Calculated properties

With r2SCAN meta-GGA, we obtain for extra O atom at an interstitial site near the amorphous Al₂O₃/amorphous SiO₂ interface (amorphous Al₂O₃ side of interface 1, depth 2.6 Å, bound to 1 Al and 1 Si in the +1 charge state, 1 Al and 1 Si in the -2 state) (remark: one site in one model; a metastable level in HSE06; the glass itself may hold the carrier; the defect moves or rebonds away from this site; the same calculation in HSE06 missed its lab check) a transition level above valence band of amorphous Al2O3 (+1/0) of 0.23 eV.